anhydrous carnotite (KUVO6) by r²SCAN -> stiffness matrix element C46 -7.4 GPa
C10H10Cl4MnN2 (C2/c) by r2SCAN+rVV10 -> stiffness matrix element C44 2.6 GPa, stiffness matrix element C55 26.0 GPa, stiffness matrix element C66 4.8 GPa, stiffness matrix element C15 16.0 GPa, stiffness matrix element C25 2.5 GPa, stiffness matrix element C35 18.4 GPa